Calculated properties

Task: estimate the DFT-PBEsol result for NaAgF$_6$ (space group R$\bar{3}$) (+1% uniaxial strain parallel to [1$\bar{1}$00]) (remark: doubtful: two programs disagree under PBEsol).
Answer: volume 14.7 Å³/atom

Task: estimate the r2SCAN+SOC result for MgPb$_3$SnS$_5$ (space group R3m).
Answer: energy of formation -0.72 eV/atom

Task: estimate the SCAN result for ordered SnSe$_{0.5}$Te$_{0.5}$ (space group Pmm2).
Answer: volume 30.4 Å³/atom

Q: What does PET-OMat-S (machine-learned potential) give for MgCoB (space group P4/nmm)?
A: The volume is 11.7 Å³/atom.

Task: estimate the DFT (LDA) result for Mg$_2$PtSi (space group P6$_3$/mmc) (same cell size and shape as Mg$_2$PtAl).
Answer: density of states within about 0.2 eV of the Fermi level 0.251 states/eV per atom

Task: estimate the DFT-r2SCAN result for Ge$_5$Sn (space group P$\bar{3}$m1).
Answer: density 5.373 g/cm³, mean distance to the nearest neighbour 2.494 Å, lattice constant a 4.109 Å, lattice constant c 20.37 Å and mean distance from the Sn site to its 4 nearest neighbours 2.596 Å

Q: What does DFT-r2SCAN give for calcium peroxide (space group Cmcm)?
A: The lowest optical phonon at the zone centre (negative if imaginary) is -31.46 cm⁻¹.

Task: estimate the DFT-r2SCAN result for Lu$_2$In$_2$S (space group R$\bar{3}$m) (remark: without LO-TO splitting).
Answer: top optical phonon 309 cm-1

Task: estimate the DFT-r2SCAN result for CdC$_2$N$_2$Se$_2$ (space group C2/c).
Answer: energy of formation 0.17 eV/atom

Task: estimate the AM05 result for ScTiNO$_2$ (space group I2$_1$2$_1$2$_1$).
Answer: volume 10.7 Å³/atom

Task: estimate the optB88-vdW result for antiperovskite Mg$_3$NSb.
Answer: volume 17.0 Å³/atom

Q: What does DFT-PBEsol give for NaCuHgSnSe$_4$ (space group I$\bar{4}$) ((110)-plane biaxial strain: +2.4%, cell clamped out of plane)?
A: The lowest optical phonon at the zone centre (negative if imaginary) is 34.58 cm⁻¹.

Q: What does DFT-r2SCAN give for LiZnSO$_4$F (space group C2/c)?
A: The lowest optical phonon at the zone centre (negative if imaginary) is -104.1 cm⁻¹.

Task: estimate the DFT-HSE06 result for Ca2Mn2Ge2C (space group C2/m) (remark: doubtful).
Answer: volume 19.3 Å³/atom

Q: What does DFT-r2SCAN give for 4H-Ag (space group P63/mmc) (+1.2% uniaxial strain along [11-20])?
A: The lowest optical phonon at the zone centre (negative if imaginary) is 48.98 cm⁻¹.

Task: estimate the SevenNet-0 (machine-learned potential) result for Ga$_4$BAs$_4$Sb (space group R3m).
Answer: bulk modulus 59 GPa